Simulation summary

| formula | space group | system | method | remark | E_form [eV] |
|---|---|---|---|---|---|
| TaSnS₄ | P2/m | neutral Ta antisite on the Sn site (Ta_Sn), vs. pure elements, 24 atoms/cell | optB88-vdW | doubtful: it includes the strain energy of another functional's geometry | -2.34 |